| formula | symmetry | case | functional | remark | longest Os–neighbour distance in the first coordination sphere [Å] |
|---|---|---|---|---|---|
| OsTcO6 | P4/mmm | at 4 GPa | PBEsol | doubtful | 1.849 |